{"compound": "elementary step H₂O* + I* → HI* + OH* on Pt(111)", "method": "RPBE//rev-vdW-DF2", "remark": "not checked against measurements", "energy change of the surface reaction, each species adsorbed on its own [eV]": 2.18}
{"compound": "one-electron reductive loss of 3 H₂O from aqueous [Cu(H₂P₂O₇)(H₂O)₅] giving [Cu(H₂P₂O₇)(H₂O)₂]⁻", "system": "ligand, in any protonation state: pyrophosphate", "method": "r2SCAN-D4/SMD//B3LYP-D4 with 12 explicit outer waters", "remark": "the method's mean absolute error on like measurements is 0.30 V", "standard reduction potential E° versus the standard hydrogen electrode [V]": -0.06}
{"compound": "intermediate in the aqueous cleavage of the Si-O bond of Si(CH3)(OH)2-OSiH3 (a cluster model of a low-k organosilicate) by F⁻", "system": "6 further explicit waters, etchant at 1 mol/L, associative path; at this point: adduct", "method": "B3LYP-D4/C-PCM", "interatomic distance r(Si-O) for the bond to the departing group [angstrom]": 1.806, "new-bond length d(Si–F) [angstrom]": 1.776, "angle between the newly bound group and the leaving group at the reaction center [°]": 172}
{"compound": "amorphous ternary oxide containing gallium and zinc in a mole ratio of 2 to 1", "system": "Ga atom (neighbours O at 1.83, 1.85 and 1.95 Å; H at 1.52 Å; nearest metal Ga at 2.72 Å; 1.52 Å from the defect) at an O vacancy holding one H (charge -1; as H on metal; the missing O was bonded to 3 Ga; nearest metals Ga at 1.6 Å, Ga at 1.7 Å, Ga at 2.2 Å, Zn at 3.3 Å and Ga at 3.5 Å)", "method": "HSE06 on r2SCAN geometries", "remark": "such values missed their lab check; a learned potential made the glass; metals trap two of the electrons", "C_Q(⁷¹Ga) [MHz]": -34.7, "EFG tensor asymmetry": 0.80}
{"compound": "α-AlF3(01-12) at its sixfold site", "system": "reaction Al(NH2)2* + F* + NH3(g) → Al(NH2)3* + HF(g) at a top Al atom (originally bonded to 6 F), 1.92 nm² cell", "method": "r2SCAN+rVV10", "remark": "not checked against measurements", "energy of reaction for ligand uptake [eV]": 0.85}
{"compound": "interstitial O₂ in amorphous In-Ga-O (In:Ga = 1:5)", "system": "Fermi level at the conduction band minimum, against O2 gas", "method": "HSE06", "remark": "a learned potential made the glass; not checked against measurements, and a related check on crystals missed; without dispersion", "formation energy SD over void-adjacent sites (net charge 0) [eV]": 0.30, "formation energy SD over void-adjacent sites (net charge -1) [eV]": 0.32, "formation energy SD over void-adjacent sites (net charge -2) [eV]": 0.34}
{"compound": "one Pt adatom at the A step of Au(111), the step with a square microfacet", "method": "transition-state theory on RPBE with r2SCAN+rVV10's prefactor", "remark": "the same calculation in r2SCAN+rVV10 missed its lab check on barriers", "hopping rate per path along the step edge, at its foot, at 25 °C [s⁻¹]": 7.8, "hopping rate per path along the step edge, at its foot, at 100 °C [s⁻¹]": 1600, "hopping rate per path along the step edge, at its foot, at 250 °C [s⁻¹]": 740000, "hopping rate per path along the step edge, at its foot, at 400 °C [s⁻¹]": 2.2e+07}
{"compound": "GaSb (space group F-43m) doped with 5.5×10²⁰ cm⁻³ Se occupying 3.12% of the Sb sublattice", "system": "periodic array of neutral dopants, at the undoped r2SCAN+rVV10 lattice, no spin-orbit coupling", "method": "r²SCAN", "remark": "not checked against measurements", "energy shift of the top of the valence band on doping, with the cores of the host atoms lined up [eV]": -0.077, "VBM spectral weight [%]": 97, "Se character of the VBM [%]": 1.2, "doping-induced conduction band edge shift (aligned at the host cores) [eV]": -0.143, "band-unfolding weight of the CBM state [%]": 96, "Se character at the bottom of the conduction band [%]": 2.5}
{"compound": "amorphous In-Ga-Zn-O (In:Ga:Zn = 2:1:1)", "system": "In atom (with a share of the trapped electrons; neighbours O at 2.10, 2.13, 2.25 and 2.35 Å; nearest metal Ga at 2.65 Å; 1.73 Å from the defect) at an O vacancy with one H 2.6 Å away (charge -1; as H on metal; the missing O was bonded to 1 In, 1 Ga and 2 Zn; the metals nearest to the vacant site are Ga at 1.6 Å, In at 1.7 Å, Zn at 2.2 Å, Zn at 2.3 Å and Zn at 3.6 Å)", "method": "LAK ΔSCF on r2SCAN geometries", "remark": "not checked against measurements; a learned potential made the glass; metals trap two of the electrons, and in HSE06 such forms are almost never as stable as charge +1; without the cell's charged background, about 0.2 eV higher per unit of positive charge", "In 3d binding energy relative to the average for indium in the defect-free film [eV]": -0.34}
{"compound": "In₂O₃ in the amorphous state", "system": "O atom (bonded to 4 In; 3.10 Å from the defect) at an O vacancy holding one H (charge +1; as H on metal; the missing O was bonded to 4 In; nearest metals In at 2.0 Å, In at 2.1 Å, In at 2.2 Å, In at 2.9 Å and In at 3.5 Å)", "method": "HSE06 on r2SCAN geometries", "remark": "such values missed their lab check; a learned potential made the glass", "NQCC C_Q for ¹⁷O [MHz]": 3.24}
{"compound": "HfZrO₄", "space_group": "Pc", "system": "Sc_Hf–C_O center, polar orthorhombic phase, Hf and Zr in alternate (001) planes, charge +2, spin 1/2, on the O site with 1 Hf and 2 Zr at a mean 2.11 Å, about C1 symmetry, nucleus: O with 2 Zr at 2.12 to 2.26 Å, 1 Sc at 2.15 Å and 1 Hf at 2.20 Å, 2.68 Å from the atom with the most spin", "method": "HSE06", "isotropic ¹⁷O HFCC [MHz]": -9.66, "anisotropic ¹⁷O hyperfine coupling constant b (A∥ = a + 2b) [MHz]": -2.39, "¹⁷O quadrupolar coupling constant CQ [MHz]": -1.37, "asymmetry parameter of the electric-field-gradient (EFG) tensor": 0.44, "site spin magnetisation (Voronoi-cell integration) [electrons]": 0.017, "local s-channel spin population (PAW-sphere projection) [electrons]": 0.001}
{"compound": "amorphous ternary oxide containing gallium and zinc in a mole ratio of 1 to 2", "system": "Zn atom (neighbours O at 1.91, 1.93, 2.11 and 2.48 Å; nearest metal Ga at 2.87 Å; 1.88 Å from the defect) at an O vacancy (charge +1; the missing O was bonded to 1 Ga and 2 Zn; nearest metals Ga at 1.6 Å, Zn at 1.9 Å, Zn at 2.1 Å, Ga at 2.9 Å and Zn at 3.4 Å)", "method": "r²SCAN", "remark": "not checked against measurements; a learned potential made the glass; the isotropic part lacks core polarization; this form is never the stable one in HSE06", "zinc-67 isotropic hyperfine constant [MHz]": 19.2, "⁶⁷Zn hyperfine principal value (smallest in magnitude) [MHz]": 8.9, "intermediate-magnitude ⁶⁷Zn A-tensor principal component [MHz]": 16.2, "⁶⁷Zn hyperfine coupling Azz (largest-magnitude principal value) [MHz]": 32.6}
{"compound": "4H-SiC", "system": "Mg_Si–B_Si center, 4H polytype, charge -1, spin 1, on the quasi-cubic site of Si and the quasi-cubic site of Si, about C1 symmetry, nucleus: Si with 4 C at 1.88 to 1.90 Å, 1.88 Å from the atom with the most spin", "method": "HSE06", "remark": "the ground state is unsure; the isotropic part lacks core polarization", "²⁹Si principal hyperfine coupling constant (smallest in magnitude) [MHz]": 16.2, "middle principal silicon-29 HFC value by magnitude [MHz]": 17.1, "²⁹Si principal hyperfine coupling constant of largest magnitude [MHz]": 17.6}
{"compound": "diffusion of the pair of substitutional B and a vacancy on Si sites along the (103)[010] symmetric tilt grain boundary in C11b MoSi2", "method": "r²SCAN", "remark": "not checked against measurements", "energy change on moving the defect from bulk MoSi₂ to the boundary (negative if energetically favourable) [eV]": -2.27}
{"compound": "Rh", "space_group": "Fm-3m", "system": "(111) cleavage with H occupying interstitial sites on the fracture plane, 8.0 H per nm² or 1 per 2 primitive cells of the plane, neutral cell, cut between atomic planes 2.19 Å apart", "method": "r2SCAN+rVV10 on r2SCAN geometries", "remark": "not checked against measurements", "relaxed W_sep (total for the two surfaces) [J m⁻²]": 4.27}
{"compound": "β-Si3N4(10-10) with 4.5 NH2 and 4.5 NH per nm²", "system": "band of the scissor of NH2 bonded to Hf and Si (mixed with the scissor of NH2 bonded to Si; one mode per cell) at the reacting site after the step N-H* + HfCl4 → N-HfCl3* + HCl, 1.3 nm² cell", "method": "GGA-PBEsol", "remark": "not checked against measurements; the product may have lower forms; rough, from few k-points", "IR band intensity per simulation cell (sum over both field directions parallel to the surface) [km/mol]": 7.8}
{"compound": "α-quartz SiO2(0001) with 9.7 geminal silanols per nm²", "system": "band of the Si-O stretch of OH bonded to Si (mixed with the bend of OH bonded to Si; motion of the slab's own bonds; the lower in wavenumber of 2 such; one mode per cell) at the reacting site after the step O-H* + HfCl4 → O-HfCl3* + HCl, 1.4 nm² cell", "method": "rev-vdW-DF2", "remark": "not checked against measurements; the product may have lower forms; less sure, as it couples to atoms that were held", "infrared intensity per cell for polarization perpendicular to the surface [km/mol]": 10}
{"compound": "initially bare Si(111), with adatoms and rest atoms (2×2), then modified (added H: 2.6 per nm²)", "system": "recoil ejection of SiH from the surface, kick along the outward normal to the group SiH as a whole, which has 3 Si-Si bonds to the surface and whose Si lies 2.86 Å below the highest atom, 1.54 nm² cell at 0 K", "method": "r2SCAN+rVV10 on r2SCAN geometries", "remark": "the same calculation in r2SCAN missed its lab check on differences between elements' cohesive energies", "E_removal (neutral SiH to infinite separation, unrelaxed) [eV]": 7.16}
{"compound": "GaAl₃P₄", "space_group": "P-43m", "system": "point defect Na_Ga, an ordered alloy, in the growth that favours it most, with chemical potentials relative to the elements of -0.71 eV for Na and -0.74 eV for Ga", "method": "r2SCAN with HSE06 band edges", "remark": "not converged with the cell's size; not checked against measurements", "formation energy (charge +1, Fermi level at VBM) [eV]": 3.01}
{"compound": "Si₂H₆* decomposition to 2 SiH₃* over silicon-terminated HfSi(210) (axis convention b < c < a)", "method": "RPBE//rev-vdW-DF2", "remark": "an adsorbate has partly split", "forward activation barrier from the adsorbed reactant [eV]": 0.60}
{"compound": "an Al vacancy near the interface of Si3N4 on the polar faces of Al0.25Ga0.75N", "system": "1.4 Å into the Al0.25Ga0.75N from interface 2, the N face, (000-1), of Al0.25Ga0.75N against Si3N4, at a site bonded to 4 N", "method": "TASK", "remark": "one site in one model; includes a wider rearrangement of the stack; a broken-symmetry spin state; the same calculation in HSE06 missed its lab check", "defect effective U parameter centered on charge state +1 [eV]": 0.63, "defect effective U parameter centered on charge state 0 [eV]": 0.12}
{"compound": "amorphous ternary oxide containing gallium and zinc in a mole ratio of 5 to 1", "system": "O atom (bonded to 3 Ga; 2.64 Å from the defect) at an O vacancy holding one H (charge -1; as H on metal; the missing O was bonded to 3 Ga; nearest metals Ga at 1.6 Å, Ga at 1.7 Å, Ga at 2.2 Å, Ga at 3.2 Å and Ga at 3.3 Å)", "method": "HSE06 on r2SCAN geometries", "remark": "such values missed their lab check; a learned potential made the glass; metals trap two of the electrons", "NQCC C_Q for ¹⁷O [MHz]": 5.65}
{"compound": "N migration (outward) at TaSi₂(10-12) (Si termination)", "system": "the most weakly bound atom of an adsorbed layer of 4.9 N atoms/nm² (5 per cell), with the others left on the surface, from its most stable site up to 2.15 Å deep to that on the surface", "method": "RPBE on rescaled rev-vdW-DF2 geometries", "remark": "not checked against measurements", "overall energy barrier without zero-point correction [eV]": 0.40}
{"compound": "CH₃NCH₂* → CH₃N* + CH₂* on Co/Si-terminated CoSi₂(110)", "method": "rev-vdW-DF2", "remark": "not checked against measurements", "energy change of the surface reaction, each species adsorbed on its own [eV]": -0.74}